Calculated properties

r2SCAN gives CrAu7Bi [C2/m] a largest atomic moment of 3.78 μB, a magnetisation of 0.00 T, a size of the spin polarisation at Fermi level of 0.00 % and a lead of parallel spins over the best other order of -90 meV per magnetic atom.
r2SCAN+rVV10 predicts that Ag2MnSe3S [P21/c] has a density of 6.16 g/cm³, an energy above competing phases of 45 meV/atom, a cohesive energy of 3.34 eV/atom and a states at Fermi level of 0.23 per eV per atom.
HSE06+D3 gives Ag3CuTeS [P4332] a calculated band gap of 0.8 eV.
r2SCAN, at 300 K with vibrations predicts that TaNb3Be4B4 [P-6m2] has a volume at 300 K with vibrations by r2SCAN of 10.11 Å³ per atom.
PBEsol+DMFT at 600 K with a fixed double counting predicts that Mn6N [C2/m] has a magnetic ions' share of the states at the poorer edge of the gap by DMFT, taken as 0 if there is no gap or a wide band sets it of 0.00 % and a mean lasting moment of the Mn atoms by DMFT of 3.43 μB.
r2SCAN+U predicts that NiIn3O6 [P21/c] has a volume of 11 Å³/atom.
r2SCAN predicts that Pd2AuGaO5 [P21/m] has a volume of 13 Å³/atom.
When MoAlB (Cmcm) is measured, the density is 6.373 g/cm³. r2SCAN gives MoAlB MAB phase [Cmcm] a density of 6.41 g/cm³, an energy above competing phases of -44 meV/atom, a cohesive energy of 5.62 eV/atom and a states at Fermi level of 0.22 per eV per atom.
revTPSS gives full-Heusler Co2FeGe a density of 9.02 g/cm³ and a states at Fermi level of 0.53 per eV per atom.
PET-MAD, harmonic, on a structure that the potential relaxed and DFT didn't predicts that NiAu2As2 [P2/m] has a lowest optical phonon at Γ (negative if imaginary) by a learned potential of 7 cm⁻¹, a highest phonon at Γ without the LO shift by a learned potential of 299 cm⁻¹, a lowest phonon among the waves that double the cell (negative if imaginary) by a learned potential of 3 cm⁻¹, a most imaginary phonon (negative, or 0 if there is none) by a learned potential of 0 cm⁻¹, a top of the phonon spectrum by a learned potential of 299 cm⁻¹ and a mean phonon frequency by a learned potential of 151 cm⁻¹.
HSE06 predicts that Ag4WO5 [I-4] has a calculated band gap of 2.3 eV.
r2SCAN predicts that Ni5B3 [Cmcm] has a formation energy of -0.3 eV/atom.
r2SCAN gives MgPdCu [Amm2] a formation energy of -0.5 eV/atom.
r2SCAN+rVV10 gives VRh [Pm-3m] a density of 9.26 g/cm³, an energy above competing phases of 153 meV/atom, a cohesive energy of 5.66 eV/atom and a states at Fermi level of 1.07 per eV per atom.
optB86b-vdW gives InAlS2 [P3m1] a volume of 25 Å³/atom.
r2SCAN predicts that Ba2PF [C2/m] has a volume of 30 Å³/atom.
r2SCAN+rVV10 gives ZrWO5 [P21/c] a formation energy of -2.9 eV/atom.
r2SCAN+U gives Ti2VO6 [Ima2] a density of 3.94 g/cm³ and an energy above competing phases of 14 meV/atom.
r2SCAN gives Ba3Ca2O5 [Cm] a volume of 18 Å³/atom.
diffusion Monte Carlo on cohesion (with LDA's fixed nodes, against r2SCAN+rVV10) gives Be7C2N2 [Fd-3m] a correction by diffusion Monte Carlo to the cohesive energy of -0.37 eV per atom.
r2SCAN+D4 gives C14H6N6Se [P21] a volume of 11 Å³/atom.
r2SCAN+rVV10 predicts that PdCrSe3 [P-31m] has a volume of 20 Å³/atom.
r2SCAN gives ThVC2 [P63/mmc] a calculated band gap of 0.0 eV.
PBEsol predicts that HfSb [P213] has a formation energy of -0.6 eV/atom.
r2SCAN+rVV10 gives Ni3GeS5 [R-3m] a formation energy of -0.5 eV/atom.
r2SCAN+U gives CoTcO3 [R-3] a formation energy of -1.4 eV/atom.
r2SCAN+U gives MnFe2TcO6(10-17) [R3] (remark: may be polar) a surface energy of 1.2 J/m2.
r2SCAN+U predicts that Sr2FeAlO5 [Ima2] has a mass that the first step gives off as O2 of 2.1 %.
r2SCAN predicts that CaCdVO3Te [P1] has a calculated band gap of 0.7 eV.
r2SCAN gives La4Fe5Ru [C2/m] a shear modulus of 19 GPa and a Young's modulus of 53 GPa.
r2SCAN+U predicts that Li5Fe4SiO4(PO4)3 [P1] has a bulk modulus of 61 GPa.
r2SCAN gives Hf4Ta2C3N2 [R-3m] a formation energy of -1.3 eV/atom.